Calculated properties

orthorhombic TaNb3V4Al4 in Pmm2
functional: r2SCAN
mean distance from Nb to its 16 nearest neighbours: 3.018 Å